DFT results

orthorhombic WMo (#65), (010) facet, 9.0 Å thick film
functional: GGA-PBE
E_surf: 3.03 J m⁻²

orthorhombic AgTlSe (#62), (010) facet, 11.5 Å thick film
functional: r2SCAN+SOC
remark: doubtful: it includes the strain energy of another functional's geometry
E_surf: 0.30 J m⁻²

trigonal HfTa2C3 (#164), (10-10) facet, 5.5 Å thick film
functional: PET-MAD-S 1.6 (machine-learned potential)
E_surf: 3.98 J m⁻²

orthorhombic FePt2Ni (#47), (110) facet, 8.6 Å thick film
functional: GGA-PBEsol
E_surf: 2.02 J m⁻²

In2GaAs3 (Imm2), (100) surface, 4.3 Å film
functional: PET-MAD-S 1.6+D3(BJ) (machine-learned potential)
E_surf: 0.60 J m⁻²

trigonal MgCdZn2S4 (#156), (11-20) facet, 7.8 Å thick film
functional: PBE+D3(BJ)
remark: doubtful: it includes the strain energy of another functional's geometry
E_surf: 0.68 J m⁻²

Ni2Cu3 (C2/m), (001) surface, 10.6 Å film
functional: MACE-MPA-0 (machine-learned potential)
E_surf: 2.30 J m⁻²

hexagonal NaSnP (#186), (11-20) facet, 3.9 Å thick film
functional: GGA-PBEsol
remark: doubtful: it includes the strain energy of another functional's geometry
E_surf: 0.57 J m⁻²

wurtzite HgTe, (10-10) facet, 4.0 Å thick film
functional: SevenNet-l3i5 (machine-learned potential)
E_surf: 0.06 J m⁻²

monoclinic In2GaAlN4 (#8), (010) facet, 8.4 Å thick film
functional: AM05
remark: doubtful: it includes the strain energy of another functional's geometry
E_surf: 1.54 J m⁻²

SrAg2 (Imma), (110) surface, 8.2 Å film
functional: PET-OMat-S (machine-learned potential)
E_surf: 0.62 J m⁻²

rhombohedral HfTaC2 (#166), (10-10) facet, 5.5 Å thick film
functional: GGA-PBEsol
E_surf: 4.05 J m⁻²

monoclinic PdNi5 (#12), (100) facet, 12.4 Å thick film
functional: PET-OMat-S (machine-learned potential)
E_surf: 2.12 J m⁻²

NiFe (R-3m), (11-20) surface, 7.6 Å film
functional: EAM (force field)
E_surf: 1.85 J m⁻²

tetragonal Pb5S2Se2Te (#107), (100) facet, 4.3 Å thick film
functional: PET-OMAD-S (machine-learned potential)
E_surf: 0.23 J m⁻²

monoclinic GeZrO4 (#11), (010) facet, 7.4 Å thick film
functional: GGA-PBE
E_surf: 0.57 J m⁻²

tetragonal In5P4As (#119), (100) facet, 4.2 Å thick film
functional: MACE-MPA-0+D3(BJ) (machine-learned potential)
E_surf: 0.66 J m⁻²

alpha-Ca, (110) facet, 11.7 Å thick film
functional: GGA-PBEsol
remark: doubtful: it includes the strain energy of another functional's geometry
E_surf: 0.59 J m⁻²

orthorhombic ZrAs2 (#62), (001) facet, 4.6 Å thick film
functional: GGA-PBE
E_surf: 0.95 J m⁻²

orthorhombic WNb (#65), (010) facet, 13.7 Å thick film
functional: PET-OMat-S (machine-learned potential)
E_surf: 2.59 J m⁻²

rhombohedral GaAlO3 (#148), (10-11) facet, 16.1 Å thick film
functional: revPBE+D3(BJ)
remark: doubtful: it includes the strain energy of another functional's geometry
E_surf: 2.52 J m⁻²

beta-Ag2Te, (010) facet, 9.1 Å thick film
functional: GGA-PBE
E_surf: 0.14 J m⁻²

cubic GeCo (#221), (110) facet, 10.4 Å thick film
functional: LDA
remark: doubtful: it includes the strain energy of another functional's geometry
E_surf: 1.02 J m⁻²

rhombohedral CoPd (#166), (11-20) facet, 9.4 Å thick film
functional: MEAM (force field)
E_surf: 2.04 J m⁻²

Rb2BrI (P4/mmm), (110) surface, 10.6 Å film
functional: PBE+D4
remark: doubtful: it includes the strain energy of another functional's geometry
E_surf: 0.12 J m⁻²

monoclinic LaYO3 (#11), (010) facet, 3.8 Å thick film
functional: r²SCAN
remark: doubtful: it includes the strain energy of another functional's geometry
E_surf: 1.08 J m⁻²

rock-salt MgS (Fm-3m), (001) surface, 7.8 Å film
functional: AM05
E_surf: 0.52 J m⁻²

orthorhombic Fe3Co (#51), (100) facet, 4.0 Å thick film
functional: GGA-PBEsol
E_surf: 2.73 J m⁻²

Sc4InN5 (I4/m), (001) surface, 6.8 Å film
functional: GGA-PBE
remark: doubtful: it includes the strain energy of another functional's geometry
E_surf: 1.01 J m⁻²

hexagonal BaAl2P2 (#194), (11-20) facet, 4.0 Å thick film
functional: GGA-PBE
E_surf: 0.46 J m⁻²

InGaS3 (R3c), (11-20) surface, 12.7 Å film
functional: GGA-PBE
remark: doubtful: it includes the strain energy of another functional's geometry
E_surf: 0.01 J m⁻²

trigonal GaAl2Sb3 (#156), (11-20) facet, 8.7 Å thick film
functional: GGA-PBE
remark: doubtful: it includes the strain energy of another functional's geometry
E_surf: 0.53 J m⁻²